DFT results

When a neutral Cu vacancy (site 3 of 5) in Ti6RuCu5 in P4mm (48-atom cell) is calculated with r²SCAN, the mean outward shift of the defect site's first shell of neighbours is -0.041 Å and the largest shift of a host atom is 0.090 Å.